Relaxed structures from a DFT study of interstitial Na at the Lomer edge dislocation in Ge (Fd-3m)

They can include metastable forms and reference structures, such as a clean host or a free molecule. Learned potentials proposed many of the starting structures, and made any amorphous part.

The defect in the dipole's cell (Ge560Na, net moment 0.1 μB), relaxed in r2SCAN:
561
Lattice="19.962 -20.1924 -2.0262 19.9653 20.1924 1.9898 0 0 16.0607" pbc="T T T"
Ge 20.055 -18.033 -0.016
Ge 22.158 -16.589 -0.02
Ge 18.184 -16.538 -0.014
Ge 20.493 -12.269 -0.017
Ge 24.503 -12.275 -0.023
Ge 16.588 -12.208 -0.013
Ge 12.657 -12.084 -0.011
Ge 26.572 -10.854 -0.025
Ge 10.643 -10.762 -0.01
Ge 14.662 -10.763 -0.013
Ge 18.562 -10.792 -0.015
Ge 22.503 -10.822 -0.021
Ge 8.648 -6.772 -0.008
Ge 12.644 -6.77 -0.012
Ge 16.521 -6.607 -0.013
Ge 20.396 -6.495 -0.018
Ge 24.424 -6.462 -0.023
Ge 28.547 -6.328 -0.026
Ge 32.67 -6.327 -0.03
Ge 10.645 -5.474 -0.01
Ge 6.784 -5.264 -0.008
Ge 14.509 -5.264 -0.012
Ge 18.358 -5.057 -0.016
Ge 22.336 -5.037 -0.02
Ge 26.394 -4.967 -0.024
Ge 34.823 -4.966 -0.032
Ge 30.608 -4.815 -0.028
Ge 9.402 -1.311 -0.009
Ge 11.894 -1.31 -0.01
Na 30.603 -1.304 -0.026
Ge 5.64 -0.822 -0.004
Ge 15.654 -0.821 -0.015
Ge 1.613 -0.746 -0.002
Ge 19.678 -0.748 -0.018
Ge 23.696 -0.7 -0.02
Ge 37.515 -0.698 -0.036
Ge 27.74 -0.52 -0.026
Ge 33.467 -0.517 -0.033
Ge 19.69 -19.441 1.99
Ge 22.338 -15.156 1.988
Ge 18.362 -15.125 1.995
Ge 20.4 -13.694 1.99
Ge 24.429 -13.74 1.985
Ge 16.521 -13.578 1.996
Ge 10.645 -9.425 1.998
Ge 14.663 -9.423 1.995
Ge 18.561 -9.398 1.993
Ge 22.501 -9.371 1.988
Ge 26.569 -9.353 1.984
Ge 30.608 -9.344 1.98
Ge 8.631 -8.102 2
Ge 12.657 -8.101 1.996
Ge 16.589 -7.978 1.994
Ge 20.492 -7.921 1.99
Ge 24.504 -7.924 1.986
Ge 28.581 -7.839 1.983
Ge 10.647 -4.173 1.998
Ge 6.873 -3.903 2
Ge 14.424 -3.902 1.996
Ge 18.174 -3.641 1.991
Ge 22.147 -3.606 1.987
Ge 26.236 -3.509 1.982
Ge 34.978 -3.506 1.974
Ge 30.608 -3.321 2.036
Ge 8.875 -2.598 1.998
Ge 12.419 -2.599 1.998
Ge 5.194 -2.218 2.003
Ge 16.101 -2.217 1.993
Ge 20.049 -2.152 1.99
Ge 24.054 -2.109 1.99
Ge 37.162 -2.109 1.974
Ge 28.187 -1.969 1.994
Ge 33.024 -1.97 1.987
Ge 8.278 1.97 2.002
Ge 13.017 1.97 1.995
Ge 4.11 2.112 2.006
Ge 17.18 2.114 1.99
Ge 21.192 2.159 1.989
Ge 25.131 2.238 1.999
Ge 36.077 2.238 1.989
Ge 28.827 2.62 2.004
Ge 32.382 2.62 2.004
Ge 10.646 3.239 1.998
Ge 6.306 3.495 2.002
Ge 14.985 3.498 1.994
Ge 19.091 3.608 1.991
Ge 23.06 3.657 1.99
Ge 26.817 3.915 1.984
Ge 34.391 3.916 1.981
Ge 30.605 4.188 1.985
Ge 8.622 7.821 2
Ge 12.67 7.822 1.997
Ge 16.75 7.92 1.993
Ge 20.759 7.926 1.988
Ge 24.663 7.984 1.985
Ge 28.595 8.107 1.982
Ge 10.646 9.329 1.998
Ge 14.681 9.341 1.995
Ge 18.749 9.373 1.991
Ge 22.69 9.403 1.986
Ge 26.589 9.428 1.983
Ge 24.737 13.585 1.984
Ge 16.833 13.733 1.993
Ge 20.862 13.7 1.989
Ge 22.9 15.135 1.986
Ge 18.921 15.158 1.99
Ge 20.052 -18.034 3.998
Ge 22.156 -16.59 3.995
Ge 18.177 -16.545 3.999
Ge 20.493 -12.268 3.999
Ge 24.503 -12.275 3.993
Ge 16.588 -12.208 4.003
Ge 12.658 -12.083 4.006
Ge 26.571 -10.854 3.991
Ge 10.643 -10.761 4.006
Ge 14.663 -10.762 4.003
Ge 18.562 -10.792 4.001
Ge 22.503 -10.822 3.996
Ge 8.648 -6.771 4.007
Ge 12.644 -6.77 4.003
Ge 16.522 -6.607 4.001
Ge 20.397 -6.494 3.997
Ge 24.427 -6.459 3.993
Ge 28.544 -6.329 3.993
Ge 32.672 -6.328 3.99
Ge 10.645 -5.474 4.005
Ge 6.783 -5.264 4.008
Ge 14.509 -5.264 4.003
Ge 18.359 -5.057 3.999
Ge 22.338 -5.036 3.996
Ge 26.396 -4.961 3.996
Ge 34.821 -4.96 3.987
Ge 30.608 -4.823 4.039
Ge 9.402 -1.311 4.006
Ge 11.894 -1.31 4.005
Ge 5.639 -0.822 4.011
Ge 15.656 -0.821 4
Ge 1.609 -0.746 4.014
Ge 19.682 -0.748 3.998
Ge 23.712 -0.694 3.998
Ge 37.502 -0.691 3.982
Ge 27.809 -0.549 3.999
Ge 33.403 -0.547 3.992
Ge 7.867 0.555 4.009
Ge 13.427 0.556 4.003
Ge 3.764 0.695 4.014
Ge 17.529 0.699 3.998
Ge 21.56 0.753 3.996
Ge 25.581 0.83 3.997
Ge 35.63 0.83 3.986
Ge 29.357 1.307 3.993
Ge 31.852 1.306 3.992
Ge 10.647 4.773 4.006
Ge 6.439 4.956 4.01
Ge 14.852 4.957 4.002
Ge 18.911 5.039 3.998
Ge 22.885 5.069 3.998
Ge 26.74 5.273 3.994
Ge 34.473 5.274 3.99
Ge 30.608 5.486 3.994
Ge 8.596 6.306 4.008
Ge 12.695 6.307 4.005
Ge 16.822 6.456 4.001
Ge 20.848 6.502 3.998
Ge 24.726 6.614 3.993
Ge 28.606 6.778 3.991
Ge 32.608 6.78 3.988
Ge 14.686 10.841 4.004
Ge 18.753 10.823 3.999
Ge 22.694 10.796 3.994
Ge 26.592 10.768 3.991
Ge 24.667 12.214 3.992
Ge 16.751 12.27 4.002
Ge 20.763 12.273 3.996
Ge 12.672 12.353 4.006
Ge 19.11 16.59 3.999
Ge 23.087 16.552 3.995
Ge 21.211 18.04 3.996
Ge 19.687 -19.443 6.005
Ge 22.337 -15.157 6.003
Ge 18.36 -15.128 6.006
Ge 20.398 -13.696 6.004
Ge 24.428 -13.741 6
Ge 16.518 -13.582 6.009
Ge 10.645 -9.424 6.013
Ge 14.664 -9.421 6.009
Ge 18.562 -9.396 6.007
Ge 22.502 -9.37 6.003
Ge 26.569 -9.353 6
Ge 30.608 -9.341 5.996
Ge 8.63 -8.101 6.015
Ge 12.658 -8.1 6.011
Ge 16.589 -7.977 6.009
Ge 20.492 -7.92 6.005
Ge 24.505 -7.923 6.001
Ge 28.58 -7.838 6.003
Ge 10.647 -4.173 6.013
Ge 6.872 -3.903 6.015
Ge 14.424 -3.902 6.011
Ge 18.176 -3.641 6.006
Ge 22.154 -3.604 6.003
Ge 26.26 -3.498 6.001
Ge 34.955 -3.495 5.993
Ge 30.607 -3.235 6.003
Ge 8.874 -2.598 6.013
Ge 12.42 -2.599 6.013
Ge 5.193 -2.219 6.018
Ge 16.103 -2.217 6.008
Ge 20.052 -2.153 6.005
Ge 24.065 -2.11 6.004
Ge 37.151 -2.11 5.988
Ge 28.228 -1.971 6
Ge 32.984 -1.971 5.993
Ge 8.277 1.97 6.017
Ge 13.017 1.97 6.01
Ge 4.109 2.112 6.021
Ge 17.182 2.113 6.005
Ge 21.195 2.158 6.003
Ge 25.14 2.225 6.003
Ge 36.069 2.227 5.993
Ge 28.831 2.603 5.998
Ge 32.38 2.601 5.997
Ge 10.647 3.238 6.014
Ge 6.305 3.494 6.017
Ge 14.986 3.497 6.009
Ge 19.093 3.606 6.005
Ge 23.068 3.649 6.003
Ge 26.824 3.905 5.997
Ge 34.384 3.905 5.993
Ge 30.606 4.175 5.995
Ge 8.622 7.822 6.016
Ge 12.67 7.823 6.012
Ge 16.75 7.92 6.008
Ge 20.759 7.926 6.004
Ge 24.663 7.984 6.001
Ge 28.594 8.108 5.999
Ge 10.646 9.33 6.015
Ge 14.681 9.341 6.012
Ge 18.749 9.373 6.007
Ge 22.69 9.403 6.001
Ge 26.589 9.429 5.999
Ge 24.737 13.586 5.999
Ge 16.83 13.737 6.009
Ge 20.861 13.701 6.004
Ge 22.899 15.135 6.002
Ge 18.919 15.158 6.006
Ge 20.052 -18.034 8.011
Ge 22.156 -16.59 8.009
Ge 18.177 -16.545 8.012
Ge 20.493 -12.268 8.011
Ge 24.502 -12.276 8.007
Ge 16.588 -12.208 8.015
Ge 12.658 -12.083 8.016
Ge 26.57 -10.856 8.005
Ge 10.643 -10.761 8.02
Ge 14.663 -10.762 8.016
Ge 18.562 -10.792 8.014
Ge 22.503 -10.821 8.009
Ge 8.648 -6.771 8.023
Ge 12.644 -6.77 8.019
Ge 16.522 -6.607 8.017
Ge 20.398 -6.493 8.012
Ge 24.428 -6.457 8.007
Ge 28.555 -6.312 8.004
Ge 32.66 -6.312 8.001
Ge 10.645 -5.474 8.021
Ge 6.783 -5.264 8.023
Ge 14.509 -5.263 8.018
Ge 18.36 -5.057 8.014
Ge 22.339 -5.036 8.01
Ge 26.398 -4.96 8.007
Ge 34.817 -4.96 7.998
Ge 30.607 -4.78 8.002
Ge 9.401 -1.311 8.021
Ge 11.894 -1.31 8.02
Ge 5.638 -0.822 8.026
Ge 15.656 -0.821 8.015
Ge 1.607 -0.746 8.028
Ge 19.684 -0.748 8.013
Ge 23.716 -0.695 8.01
Ge 37.497 -0.691 7.994
Ge 27.819 -0.553 8.004
Ge 33.392 -0.551 7.998
Ge 7.867 0.555 8.024
Ge 13.428 0.556 8.018
Ge 3.762 0.695 8.029
Ge 17.53 0.698 8.013
Ge 21.563 0.752 8.01
Ge 25.589 0.826 8.007
Ge 35.623 0.826 7.997
Ge 29.358 1.309 8.003
Ge 31.852 1.31 8.002
Ge 10.647 4.773 8.021
Ge 6.438 4.956 8.025
Ge 14.853 4.957 8.017
Ge 18.913 5.038 8.012
Ge 22.888 5.065 8.009
Ge 26.742 5.268 8.005
Ge 34.471 5.268 8
Ge 30.608 5.477 8.002
Ge 8.596 6.305 8.023
Ge 12.696 6.306 8.02
Ge 16.823 6.455 8.015
Ge 20.85 6.499 8.011
Ge 24.729 6.611 8.006
Ge 28.608 6.773 8.004
Ge 32.606 6.775 8.001
Ge 14.686 10.842 8.02
Ge 18.752 10.825 8.014
Ge 22.693 10.798 8.008
Ge 26.591 10.77 8.006
Ge 24.666 12.216 8.007
Ge 16.75 12.272 8.017
Ge 20.762 12.274 8.011
Ge 12.673 12.356 8.025
Ge 19.103 16.592 8.014
Ge 23.084 16.552 8.01
Ge 21.207 18.039 8.011
Ge 19.69 -19.441 10.019
Ge 22.338 -15.157 10.017
Ge 18.362 -15.125 10.017
Ge 20.4 -13.694 10.018
Ge 24.428 -13.741 10.014
Ge 16.521 -13.578 10.022
Ge 10.645 -9.425 10.027
Ge 14.663 -9.423 10.024
Ge 18.561 -9.398 10.022
Ge 22.502 -9.37 10.017
Ge 26.569 -9.353 10.011
Ge 30.608 -9.341 10.009
Ge 8.63 -8.102 10.03
Ge 12.657 -8.101 10.026
Ge 16.589 -7.978 10.024
Ge 20.492 -7.921 10.02
Ge 24.504 -7.923 10.014
Ge 28.58 -7.837 10.005
Ge 10.647 -4.173 10.028
Ge 6.872 -3.903 10.03
Ge 14.424 -3.902 10.026
Ge 18.176 -3.641 10.021
Ge 22.154 -3.604 10.017
Ge 26.259 -3.497 10.012
Ge 34.956 -3.495 10.004
Ge 30.607 -3.233 9.998
Ge 8.874 -2.598 10.029
Ge 12.42 -2.599 10.028
Ge 5.193 -2.219 10.033
Ge 16.103 -2.217 10.023
Ge 20.052 -2.153 10.02
Ge 24.065 -2.11 10.017
Ge 37.151 -2.11 10
Ge 28.227 -1.97 10.01
Ge 32.985 -1.971 10.003
Ge 8.277 1.97 10.032
Ge 13.017 1.97 10.025
Ge 4.109 2.112 10.036
Ge 17.182 2.113 10.02
Ge 21.195 2.158 10.017
Ge 25.14 2.225 10.011
Ge 36.069 2.226 10.001
Ge 28.831 2.603 10.008
Ge 32.38 2.601 10.007
Ge 10.646 3.238 10.028
Ge 6.306 3.494 10.032
Ge 14.986 3.497 10.024
Ge 19.093 3.606 10.02
Ge 23.068 3.649 10.016
Ge 26.824 3.904 10.011
Ge 34.384 3.905 10.008
Ge 30.606 4.174 10.009
Ge 8.622 7.822 10.03
Ge 12.67 7.823 10.027
Ge 16.75 7.919 10.022
Ge 20.758 7.927 10.017
Ge 24.663 7.985 10.012
Ge 28.594 8.108 10.01
Ge 10.646 9.33 10.029
Ge 14.683 9.339 10.025
Ge 18.748 9.373 10.02
Ge 22.69 9.403 10.015
Ge 26.588 9.429 10.012
Ge 24.736 13.586 10.014
Ge 16.828 13.739 10.023
Ge 20.86 13.701 10.019
Ge 22.898 15.135 10.017
Ge 18.918 15.159 10.02
Ge 20.055 -18.034 12.026
Ge 22.158 -16.589 12.025
Ge 18.185 -16.538 12.025
Ge 20.492 -12.269 12.027
Ge 24.503 -12.275 12.022
Ge 16.588 -12.208 12.031
Ge 12.657 -12.084 12.033
Ge 26.571 -10.854 12.019
Ge 10.643 -10.762 12.035
Ge 14.662 -10.763 12.032
Ge 18.562 -10.792 12.03
Ge 22.503 -10.822 12.024
Ge 8.648 -6.772 12.037
Ge 12.644 -6.77 12.034
Ge 16.521 -6.607 12.032
Ge 20.397 -6.494 12.027
Ge 24.427 -6.459 12.022
Ge 28.543 -6.328 12.015
Ge 32.673 -6.328 12.011
Ge 10.645 -5.474 12.036
Ge 6.783 -5.264 12.038
Ge 14.509 -5.264 12.033
Ge 18.359 -5.057 12.029
Ge 22.338 -5.036 12.024
Ge 26.395 -4.96 12.018
Ge 34.821 -4.959 12.009
Ge 30.608 -4.823 11.961
Ge 9.402 -1.311 12.036
Ge 11.894 -1.31 12.035
Ge 5.639 -0.822 12.041
Ge 15.655 -0.821 12.03
Ge 1.609 -0.746 12.043
Ge 19.682 -0.748 12.027
Ge 23.711 -0.694 12.023
Ge 37.502 -0.691 12.007
Ge 27.808 -0.548 12.01
Ge 33.403 -0.548 12.005
Ge 7.867 0.555 12.039
Ge 13.427 0.556 12.033
Ge 3.764 0.695 12.044
Ge 17.529 0.699 12.028
Ge 21.56 0.754 12.024
Ge 25.581 0.83 12.017
Ge 35.63 0.829 12.007
Ge 29.357 1.306 12.011
Ge 31.852 1.306 12.011
Ge 10.647 4.773 12.036
Ge 6.439 4.956 12.04
Ge 14.852 4.957 12.031
Ge 18.912 5.038 12.027
Ge 22.885 5.068 12.02
Ge 26.739 5.273 12.015
Ge 34.473 5.273 12.011
Ge 30.608 5.486 12.01
Ge 8.596 6.305 12.038
Ge 12.695 6.307 12.034
Ge 16.822 6.455 12.03
Ge 20.848 6.501 12.025
Ge 24.726 6.614 12.02
Ge 28.606 6.778 12.017
Ge 32.608 6.78 12.013
Ge 14.686 10.841 12.031
Ge 18.752 10.824 12.028
Ge 22.693 10.797 12.023
Ge 26.592 10.768 12.021
Ge 24.666 12.214 12.022
Ge 16.75 12.272 12.03
Ge 20.763 12.274 12.025
Ge 12.674 12.356 12.028
Ge 19.103 16.592 12.028
Ge 23.085 16.552 12.025
Ge 21.207 18.039 12.026
Ge 19.696 -19.439 14.035
Ge 22.338 -15.157 14.033
Ge 18.361 -15.125 14.037
Ge 20.4 -13.694 14.034
Ge 24.429 -13.74 14.03
Ge 16.521 -13.578 14.039
Ge 10.645 -9.425 14.043
Ge 14.663 -9.423 14.04
Ge 18.561 -9.398 14.038
Ge 22.501 -9.371 14.032
Ge 26.569 -9.353 14.027
Ge 30.608 -9.344 14.025
Ge 8.631 -8.102 14.045
Ge 12.658 -8.101 14.041
Ge 16.589 -7.978 14.039
Ge 20.492 -7.921 14.035
Ge 24.504 -7.924 14.029
Ge 28.582 -7.839 14.026
Ge 10.647 -4.173 14.043
Ge 6.873 -3.903 14.045
Ge 14.423 -3.902 14.041
Ge 18.173 -3.641 14.036
Ge 22.147 -3.606 14.032
Ge 26.235 -3.508 14.031
Ge 34.978 -3.505 14.023
Ge 30.607 -3.323 13.966
Ge 8.875 -2.598 14.044
Ge 12.42 -2.6 14.043
Ge 5.194 -2.219 14.048
Ge 16.101 -2.217 14.038
Ge 20.048 -2.152 14.035
Ge 24.054 -2.109 14.031
Ge 37.162 -2.109 14.014
Ge 28.186 -1.968 14.016
Ge 33.024 -1.97 14.011
Ge 8.278 1.97 14.047
Ge 13.017 1.97 14.04
Ge 17.18 2.113 14.035
Ge 21.192 2.159 14.031
Ge 25.131 2.238 14.015
Ge 36.078 2.238 14.005
Ge 28.827 2.621 14
Ge 32.383 2.62 13.999
Ge 10.646 3.239 14.044
Ge 6.306 3.495 14.047
Ge 14.985 3.498 14.039
Ge 19.091 3.608 14.035
Ge 23.06 3.656 14.029
Ge 26.817 3.915 14.024
Ge 34.392 3.915 14.02
Ge 30.605 4.188 14.019
Ge 8.622 7.822 14.045
Ge 12.67 7.823 14.041
Ge 16.75 7.92 14.037
Ge 20.759 7.926 14.032
Ge 24.663 7.984 14.028
Ge 28.595 8.107 14.026
Ge 10.646 9.33 14.042
Ge 14.681 9.341 14.039
Ge 18.749 9.373 14.035
Ge 22.69 9.403 14.03
Ge 26.589 9.428 14.028
Ge 24.737 13.585 14.029
Ge 16.83 13.737 14.038
Ge 20.861 13.7 14.034
Ge 22.899 15.135 14.032
Ge 18.92 15.158 14.035
Ge 4.11 2.112 14.051
Ge 13.426 0.557 16.048
Ge 17.527 0.7 16.043
Ge 21.553 0.756 16.041
Ge 25.533 0.863 16.037
Ge 35.677 0.861 16.027
Ge 29.32 1.369 16.032
Ge 31.888 1.371 16.032
Ge 14.852 4.957 16.047
Ge 18.911 5.038 16.043
Ge 22.886 5.068 16.039
Ge 26.74 5.273 16.035
Ge 34.472 5.273 16.03
Ge 30.607 5.482 16.032
Ge 12.695 6.307 16.049
Ge 16.822 6.456 16.046
Ge 20.849 6.501 16.041
Ge 24.726 6.614 16.037
Ge 28.607 6.777 16.035
Ge 32.606 6.778 16.031
Ge 14.686 10.841 16.047
Ge 18.753 10.823 16.043
Ge 22.693 10.796 16.038
Ge 26.592 10.768 16.036
Ge 24.666 12.214 16.037
Ge 16.751 12.27 16.044
Ge 20.763 12.274 16.041
Ge 12.672 12.354 16.048
Ge 19.111 16.59 16.043
Ge 23.087 16.552 16.04
Ge 21.211 18.039 16.041
Ge 7.868 0.555 16.055
Ge 3.766 0.696 16.059
Ge 10.647 4.773 16.051
Ge 6.439 4.956 16.056
Ge 8.596 6.306 16.053
